First-principles data

Crystal; Case; Functional; Remark; Zn 2p core-level binding energy shift relative to the Zn average in the defect-free film [eV]
amorphous InGaZnO₄ cooled from the melt at 3 K/ps; "Zn atom (neighbours O at 1.85, 1.87 and 2.00 Å; nearest metal Ga at 3.04 Å; 2.22 Å from the defect) at an O vacancy (charge +2; the missing O was bonded to 1 In, 1 Ga and 2 Zn; nearest metals Zn at 2.2 Å, In at 2.5 Å, Ga at 2.7 Å, Zn at 3.0 Å and In at 3.5 Å)"; r2SCAN ΔSCF; "not checked against measurements; a learned potential made the glass; includes a lasting rearrangement of the glass; without the cell's charged background, about 0.2 eV higher per unit of positive charge"; 1.07